h-boron nitride, N_B-V_B associate, at the measured lattice, charge +1, spin 1, about C2v symmetry, nucleus: N with 1 N at 1.39 Å and 2 B at 1.47 to 1.48 Å, 1.39 Å from the atom with the most spin, mean of 2 alike; PBEsol on HSE06 geometries; isotropic ¹⁴N hfcc: -1.31 MHz; dipolar hyperfine coupling T of ¹⁴N (A∥ = A_iso + 2T): 2.64 MHz; ¹⁴N nuclear quadrupole coupling constant: 3.52 MHz; net unpaired spin inside the atomic Voronoi polyhedron: 0.100 electrons
clean InP(111)A-2×2, neutral Ga atom on In's site, 1.80 nm² cell; rev-vdW-DF2//r2SCAN+rVV10 (remark: r2SCAN+rVV10 missed its lab check); surface-layer segregation energy relative to the fifth atomic layer (negative if favorable): 0.07 eV; fifth-to-third atomic layer segregation energy ΔE_seg (negative when energetically favored): -0.02 eV
aqueous cleavage of the Si-O bond of Si(OH)-O at a corner of the cube Si8O12, whose other corners bear H (a cluster model of SiO2) by HF2⁻, 3 further explicit waters, etchant at 1 mol/L, associative path; r2SCAN-D4/SMD//B3LYP-D4 (remark: this method missed its lab check); ΔG_RC relative to isolated reactants (T = 25 °C): 9.8 kJ/mol; ΔG of TS1 for Si-F bond formation at 25 °C with respect to the separate reactants: 47.6 kJ/mol; free energy ΔG of the reaction intermediate referenced to infinitely separated reactants (adduct, 25 °C): 30.9 kJ/mol; free energy of the second transition state (Si–O bond breaking and hydrogen transfer) with respect to the isolated reactants at 25 °C: 45.6 kJ/mol; product-complex free energy at 25 °C, referenced to the free reactants: 1.0 kJ/mol
the reaction Mo(C6H6)2* → Mo(C6H6)* + C6H6* on Mo/Si-terminated tetragonal MoSi2(110); RPBE//rev-vdW-DF2 (remark: DFT didn't follow the whole path); E_TS relative to the gas-phase reactant: 2.20 eV
HfSiO4 in I41/amd, N on O's site next to a vacancy of O, charge +3; DFT (r2SCAN) (remark: such values missed their lab check); O 1s binding energy shift relative to defect-free bulk in the initial-state approximation (single atom 1.8 Å from the defect centre): 3.33 eV; O 1s binding energy shift relative to defect-free bulk in the initial-state approximation (single atom 2.6 Å from the defect centre): 0.83 eV; O 1s binding energy shift relative to defect-free bulk in the initial-state approximation (single atom 2.7 Å from the defect centre): 0.86 eV; O 1s binding energy shift relative to defect-free bulk in the initial-state approximation (single atom 2.8 Å from the defect centre): 1.07 eV; Si 2p binding energy shift relative to defect-free bulk in the initial-state approximation (single atom 2.9 Å from the defect centre): 1.06 eV; O 1s binding energy shift relative to defect-free bulk in the initial-state approximation (single atom 3.0 Å from the defect centre): 1.30 eV
Sc+V co-substituted HfO2 with the tetragonal P42/nmc structure (cation-site fractions: 9.38% Sc, 9.38% V), stress-free, one quasi-random Hf26Sc3V3O64 cell; hybrid DFT (HSE06) (remark: not checked against measurements; the tetragonal cell is distorted, and is tetragonal only on average); calculated VBM–CBM gap (counting any defect levels): 3.79 eV
a single Ni adatom at a close-packed step of W(110); DFT (PBEsol) (remark: the same calculation in r2SCAN+rVV10 missed its lab check on metal adatoms); adatom binding energy at the foot of the step, relative to the free atom (negative if bound): -5.885 eV
TiBr4 on Al-terminated Al3Ti(110) with a preadsorbed CH3 density of 7.1 × 10¹⁴ cm⁻², 1.4 nm² cell; r2SCAN+rVV10//rev-vdW-DF2 (remark: the same calculation in rev-vdW-DF2 missed its lab check on clean surfaces; an adsorbed state may be short-lived; the layer has a lower arrangement that the search missed; the search may have missed a lower arrangement of the layer; the layer is metastable); ΔE_ads (negative for stable adsorption): -0.45 eV
low-density non-crystalline InGaZnO4 (mass density 5.24 g/cm³), Zn atom (bonded to 3 O; to 4 O without the defect; 2.53 Å from the defect) at an O vacancy with one H 3.7 Å away (charge -1; as H on metal; the missing O was bonded to 1 In and 2 Zn; the metals nearest to the vacant site are In at 1.7 Å, Zn at 1.8 Å, Zn at 1.9 Å, Zn at 2.5 Å and Zn at 3.2 Å); DFT (r2SCAN) (remark: such values missed their lab check; a learned potential made the glass; metals trap two of the electrons, and in HSE06 such forms are almost never as stable as charge +1); ⁶⁷Zn C_Q: 50.2 MHz; EFG asymmetry parameter η: 0.53
hydroxylated (-111) surface of monoclinic HfO2 with 2.3 terminal OH/nm² and 2.3 bridging OH/nm², band of the antisymmetric C-H stretch of CH3 bonded to In (4 modes per cell) at the reacting site after the step O-H* + InMe3 → O-InMe2* + CH4, 1.3 nm² cell; DFT (PBEsol) (remark: another conformer than in r2SCAN+rVV10; the product may have lower forms); average interatomic distance in the bonds that stretch: 1.102 Å
hydroxylated (0001) surface of α-Al2O3 with a bridging OH density of 15.3 nm⁻², C atom (in C10H14IrO4; bonded to 3 H and C; C-C 1.50 Å; one of 2 alike) of the adsorbed product of the step O-H* + Ir(acac)3 → O-Ir(acac)2* + Hacac, coverage 0.73 per nm²; HSE06 ΔSCF on r2SCAN+rVV10 geometries (remark: not checked against measurements; the product may have lower forms); core-level C 1s binding-energy shift (relative to C bonded to 3 H and C in gaseous Ir(acac)3): -0.83 eV
amorphous In-Zn oxide (In:Zn = 1:1), O atom (bonded to 3 In at 2.02 to 2.32 Å), defect-free, quenched sample 5; LAK on r2SCAN geometries (remark: such values missed their lab check; a learned potential made the glass); ¹⁷O quadrupole coupling constant (C_Q): 5.51 MHz